DFT results

With rev-vdW-DF2, we obtain for TaW3Se8 (P-6m2) (-2% uniaxial strain along [11-20]) an electronic DOS in a window of about ±0.4 eV centered on the Fermi energy of 0.241 states/eV per atom, a strain energy Es of 4.718 meV/atom and an axial stress under uniaxial loading (tensile positive) of -3.604 GPa.
With DFT (r2SCAN), we obtain for WCo4NiSi9 (R3m) (-3.6% uniaxial strain along [1-100], other dimensions held) an electronic DOS in a window of about ±0.4 eV centered on the Fermi energy of 0.309 states/eV per atom, a strain energy Es of 18.61 meV/atom and an axial stress under uniaxial loading (tensile positive) of -13.10 GPa.
Calculations on trigonal NbMoSe4 (P-3m1, no. 164) with TASK yield an electronic DOS in a window of about ±0.4 eV centered on the Fermi energy of 0.362 states/eV per atom.
With DFT (PBEsol), we obtain for orthorhombic BaCaIn2Bi4 (Imma, no. 74) (at the lattice parameters of BaCaMg2Bi4) (remark: doubtful) an electronic DOS in a window of about ±0.4 eV centered on the Fermi energy of 0.624 states/eV per atom.
Calculations on CuAgN2C2O2 (P-1) (P-1 order with 0% unlike pairs) with r2SCAN+D3(BJ) yield an electronic DOS in a window of about ±0.4 eV centered on the Fermi energy of 0.225 states/eV per atom.
Calculations on orthorhombic Ru4NiCu3Al8 (Amm2, no. 38) (+1% biaxial strain parallel to (010)) with BEEF-vdW yield an electronic DOS in a window of about ±0.4 eV centered on the Fermi energy of 0.346 states/eV per atom.
With optB86b-vdW, we obtain for orthorhombic TaCu6Al5 (Cmmm, no. 65) (+2.4% biaxial strain parallel to (001)) an electronic DOS in a window of about ±0.4 eV centered on the Fermi energy of 0.410 states/eV per atom.
Calculations on orthorhombic Fe3CoPtNi7 (Pmmm, no. 47) (-1% biaxial strain parallel to (001)) with HSE12s yield an electronic DOS in a window of about ±0.4 eV centered on the Fermi energy of 0.237 states/eV per atom, a spin polarisation of the electronic states near the Fermi level of -28.08 % and a maximum site-projected spin moment of 3.566 μB.
With DFT (PBEsol), we obtain for orthorhombic In5AlN4Sb2 (Pmm2, no. 25) an electronic DOS in a window of about ±0.4 eV centered on the Fermi energy of 0.196 states/eV per atom.
Calculations on orthorhombic Zr2TiCo3Cu6 (Fmmm, no. 69) (-0.8% biaxial strain parallel to (001)) with DFT (r2SCAN) yield an electronic DOS in a window of about ±0.4 eV centered on the Fermi energy of 0.382 states/eV per atom, a strain energy Es of 0.885 meV/atom and a mean biaxial stress (tension positive) of -1.334 GPa.
With v2-sregTM, we obtain for TaWO5 (C2/c) an electronic DOS in a window of about ±0.4 eV centered on the Fermi energy of 0.384 states/eV per atom.
Calculations on trigonal SrOsFeSe6 (P-31m, no. 162) with mBEEF (remark: not the ground state) yield an electronic DOS in a window of about ±0.4 eV centered on the Fermi energy of 0.490 states/eV per atom and a spin polarisation of the electronic states near the Fermi level of -5.36 %.
With DFT (PBEsol), we obtain for monoclinic Ti3Se5 (C2/c, no. 15) (remark: doubtful: the average over energy may be far from the value at the Fermi level itself, and can even change the other way) an electronic DOS in a window of about ±0.4 eV centered on the Fermi energy of 0.634 states/eV per atom.
Calculations on orthorhombic HfBi2 (Pnma, no. 62) with DFT (PBEsol) yield an electronic DOS in a window of about ±0.4 eV centered on the Fermi energy of 0.337 states/eV per atom.
With DFT (PBEsol), we obtain for Sr2CaCoS6 (P21/c) (spins ferromagnetic) an electronic DOS in a window of about ±0.4 eV centered on the Fermi energy of 0.712 states/eV per atom, a spin polarisation of the electronic states near the Fermi level of -27.30 % and a maximum site-projected spin moment of 0.465 μB.
With BEEF-vdW, we obtain for monoclinic BaMgAu2Zn (C2, no. 5) an electronic DOS in a window of about ±0.4 eV centered on the Fermi energy of 0.462 states/eV per atom.